FeGaIn (#47), AFM, alternating (001) planes; DFT-r2SCAN; DOS near E_F (about ±0.4 eV) 0.472 states/eV per atom; largest atomic spin magnetic moment 2.033 Bohr magnetons
C20H12N4NiS8 (P-1), at 1 GPa; r2SCAN+D3(BJ); DOS near E_F (about ±0.4 eV) 0.091 states/eV per atom; spin polarization near E_F -16.61 %; largest atomic spin magnetic moment 0.273 Bohr magnetons
Ta2MoWS8 (Pmm2); r2SCAN+rVV10; DOS near E_F (about ±0.4 eV) 0.413 states/eV per atom
WTa3Te8 (P-6m2), at 2 GPa; MS0; DOS near E_F (about ±0.4 eV) 0.567 states/eV per atom
Y2SbTe (#123); DFT-PBEsol; DOS near E_F (about ±0.4 eV) 0.380 states/eV per atom; ΔE vs. R-3m order 2.337 meV per atom
Hf4ZrS9Te (#156), (0001) in-plane biaxial strain of -1%; r2SCAN+D3(BJ); DOS near E_F (about ±0.4 eV) 0.161 states/eV per atom; strain energy 2.424 meV per atom; average in-plane stress (σ_xx + σ_yy)/2 (tensile > 0) -1.599 GPa
Ni9AlSn2 (#123), at the lattice parameters of Pt9AlSn2; DFT-PBEsol; DOS near E_F (about ±0.4 eV) 1.413 states/eV per atom; spin polarization near E_F -14.92 %; largest atomic spin magnetic moment 0.346 Bohr magnetons
Ni2P (#140); DFT-HSE06; DOS near E_F (about ±0.4 eV) 0.403 states/eV per atom
Mg4Pd3Cu (Fmmm); DFT (LDA); DOS near E_F (about ±0.4 eV) 0.352 states/eV per atom
HgInGa4Se8 (#111), (001) in-plane biaxial strain of +0.5%; DFT-HSE06; DOS near E_F (about ±0.4 eV) 0.227 states/eV per atom
Ta3TiO8 (#121); WC (remark: doubtful: the run may have ended in a false, metastable or unconverged electronic or spin state); DOS near E_F (about ±0.4 eV) 0.689 states/eV per atom; spin polarization near E_F 15.01 %; largest atomic spin magnetic moment 1.146 Bohr magnetons
TaAl2O4 (#74); DFT-r2SCAN; DOS near E_F (about ±0.4 eV) 0.391 states/eV per atom